Calculated properties

Crystal; System; Method; Remark; Most stable charge state over the full EF range of the a-In3GaZn2O8 bandgap [e]
Ge on In's site near the interface of amorphous Al2O3 on amorphous In3GaZn2O8; 2.3 Å into the amorphous In3GaZn2O8 from interface 1; HISS; "one site in one model; shallow levels aren't counted"; 1
O-vacancy defect near the interface of an amorphous HfO2 film on amorphous In3GaZn2O8; 0.5 Å deep in a-In3GaZn2O8, measured from interface 2; TASK; "one site in one model; shallow levels aren't counted; the defect moves or rebonds away from this site; a lower structure may be missing"; 2